{"compound": "α-cristobalite SiO2(101) with 4.9 single silanols per nm²", "system": "band of the O-H stretch of weakly hydrogen-bonded OH bonded to Si (the higher in wavenumber of 2 such; one mode per cell) at the reacting site before the step Ga-O-H* + HfCl4 → Ga-O-HfCl3* + HCl (earlier: GaMe3 binds at O-H and loses Me as CH4, then H2O replaces the grafted group's Me with OH, releasing CH4 (twice)), 1.6 nm² cell", "method": "r2SCAN+rVV10", "remark": "such values missed their lab check in r2SCAN+rVV10; rough for a hydrogen-bonded group", "anharmonic wavenumber estimated from a Morse potential [cm-1]": 3578}